Simulation summary

Crystal & System & Functional & Remark & Interatomic distance between bonded Cl and Al atoms [Å] & Height h above the top non-H atom of the adsorbate-free slab [Å] \\
\hline
bromine-passivated Si(100)-2×1 surface with a single Br on every dimer atom & Cl atom (in CH3AlCl; bonded to Al) of reacted AlMe2Cl (split into CH3AlBrCl (with Br from the slab, with no bond to the surface) and CH3 (on Si)), adsorbed at a surface density of 0.85 × 10¹⁴ per cm² & r²SCAN+rVV10 & other products may be lower & 2.11 & 3.1 \\